- HfO2, polar orthorhombic phase (Pca21), epitaxial constraint: polar phase (111), biaxial strain +1%, orientation chosen by lowest energy for this phase: LDA (remark: not checked against measurements) min(apc, bpc, cpc) 4.997 Å, intermediate pseudocubic lattice parameter 5.013 Å, longest pseudocubic axis 5.206 Å
- gas-phase reaction InEt2(hmds) + H2O → InEt(hmds)(OH) + C2H6, hmds: bis(trimethylsilyl)amido: transition-state theory on ωB97M-V//PBE0-D3(BJ) (remark: not checked against measurements; the barrier from the reactants' complex may be much higher) lg(k′/s⁻¹) at 200 °C and 100 Pa coreactant partial pressure, pseudo-first-order -4.3, lg(k′/s⁻¹) at 300 °C and 100 Pa coreactant partial pressure, pseudo-first-order -3.2, lg(k′/s⁻¹) at 400 °C and 100 Pa coreactant partial pressure, pseudo-first-order -2.4
- amorphous SiO2 with 1.4 free OH per nm², one impact of a neutral 25 eV Ar atom, incident along the normal, aimed at a point 0.1 Å from the middle of the widest gap between the top atoms, on a line that passes 0.78 Å from O 3.4 Å below the top and 1.48 Å from Si 3.7 Å below the top, slab at 0 K: r2SCAN molecular dynamics (remark: one trajectory, not a mean; a learned potential made the glass) maximum argon penetration past the outermost surface atom (negative if short of it) 3.56 Å, projectile–H distance of closest approach 2.17 Å, projectile–O distance of closest approach 1.76 Å, projectile–Si distance of closest approach 1.90 Å
- stepped Si(001)-2x1:H surface, SB steps, rebonded edge structure, reaction SiCl4(g) + H* → SiCl3* + HCl(g) (exchange with a surface group; the two bonds swap partners) at a surface Si atom that is rebonded to a step, lateral cell area of 4.73 nm²: transition-state theory on RPBE//r2SCAN+rVV10 (remark: not checked against measurements; a lower path may exist) log₁₀ of the rate of crossing the barrier from the gas, per free site, in s⁻¹, at p = 1 Torr and T = 400 °C -16.6, log₁₀ of the rate of crossing the barrier from the gas, per free site, in s⁻¹, at p = 1 Torr and T = 600 °C -12.1, log₁₀ of the rate of crossing the barrier from the gas, per free site, in s⁻¹, at p = 1 Torr and T = 800 °C -9.2, log₁₀ of the rate of crossing the barrier from the gas, per free site, in s⁻¹, at p = 1 Torr and T = 1000 °C -7.2